Simulation summary

Calculations on MgHgO₂ in R3̄m, no. 166 (at a pressure of 16 GPa) with G0W0+BSE yield a refractive index at 589 nm with excitons of 2.653.
With HSE06+BSE, we obtain for ScGaAl₂N₄ in Cm, no. 8 a refractive index at 589 nm with excitons of 2.339.
Calculations on SnHfSi₂O₈ in Cmm2, no. 35 with HSE06+BSE yield a refractive index at 589 nm with excitons of 1.963.
With HSE06+BSE, we obtain for AlBN₂ in P3m1, no. 156 (+1% (0001) biaxial strain) a refractive index at 589 nm with excitons of 2.275.